DFT (PBEsol) gives LiCa₂AgCl₆ in R3, no. 146 (at 0.5 GPa) a volume of 23.4 Å³/atom.
DFT-LDA gives CsCuIrCl₆ in P312, no. 149 (remark: doubtful: it includes the strain energy of another functional's geometry) a formation energy of -1.03 eV/atom.